DFT results

RbK2CrCl6 [P21/c]
functional: r2SCAN+U+rVV10
E_VBM − E_VBM(opposite spin): 0.08 eV
opposite-spin conduction band edge above the CBM: 1.33 eV

Rb2ZnNp3O12 [C2/m]
functional: r2SCAN+U
E_VBM − E_VBM(opposite spin): 0.08 eV
opposite-spin conduction band edge above the CBM: 0.01 eV

RbSrNpCl6 [P-31c]
functional: r2SCAN+U
E_VBM − E_VBM(opposite spin): 2.29 eV
opposite-spin conduction band edge above the CBM: 0.84 eV

V3O3(PO4)2 [P2_1/c]
functional: r2SCAN+U
E_VBM − E_VBM(opposite spin): 1.28 eV
opposite-spin conduction band edge above the CBM: 0.86 eV

Cs3EuF7 [Cm]
functional: r2SCAN
E_VBM − E_VBM(opposite spin): 0.13 eV
opposite-spin conduction band edge above the CBM: 3.82 eV

K2MnCr2S6 [C2/m]
functional: r2SCAN
E_VBM − E_VBM(opposite spin): 0.11 eV
opposite-spin conduction band edge above the CBM: 0.43 eV

C14H20CoSi2 [P2_1]
functional: r2SCAN+rVV10
E_VBM − E_VBM(opposite spin): 1.41 eV
opposite-spin conduction band edge above the CBM: 0.54 eV

ZnCr2(SeO3)4 [Pc]
functional: r2SCAN+U
E_VBM − E_VBM(opposite spin): 0.73 eV
opposite-spin conduction band edge above the CBM: 0.79 eV

Rb3NaMn2O8 [P-3m1]
functional: r2SCAN+U
E_VBM − E_VBM(opposite spin): 1.49 eV
opposite-spin conduction band edge above the CBM: 0.92 eV

AuSb2H4F16 [P-1]
functional: r2SCAN+rVV10
E_VBM − E_VBM(opposite spin): 0.59 eV
opposite-spin conduction band edge above the CBM: 1.98 eV

Rb2MnFeCl6 [Immm]
functional: r2SCAN+U+rVV10
E_VBM − E_VBM(opposite spin): 0.97 eV
opposite-spin conduction band edge above the CBM: 1.07 eV

NaTlNpCl6 [P-31c]
functional: r2SCAN+U
E_VBM − E_VBM(opposite spin): 0.04 eV
opposite-spin conduction band edge above the CBM: 0.68 eV

V7Sb3O24 [P1]
functional: r2SCAN+U
E_VBM − E_VBM(opposite spin): 1.77 eV
opposite-spin conduction band edge above the CBM: 0.14 eV

CuN4H12I4 [C2/m]
functional: r2SCAN+U+rVV10
E_VBM − E_VBM(opposite spin): 0.10 eV
opposite-spin conduction band edge above the CBM: 0.00 eV

MgMnFeO4 [P4122]
functional: r2SCAN+U
E_VBM − E_VBM(opposite spin): 1.07 eV
opposite-spin conduction band edge above the CBM: 2.13 eV

NaEuAlH6 [F-43m]
functional: r2SCAN
E_VBM − E_VBM(opposite spin): 2.41 eV
opposite-spin conduction band edge above the CBM: 0.47 eV